Simulation summary

beta-SnS in Cmcm ([001] axis strained by +2.4%, remaining dimensions unchanged) was studied in LDA, where its directionally averaged hole effective mass (harmonic mean) equals 0.124 m0, its energy difference ΔE with respect to the unstrained lattice equals 4.246 meV/atom and its uniaxial tensile stress (negative in compression) equals 2.408 GPa. Experimentally, unstrained SnS (orthorhombic, Pnma) has a hole mass of 0.95 m_e (density-of-states).

Within r2SCAN, anti-CdI2-type Ag2F is found to have a bulk modulus B0 of 96 GPa.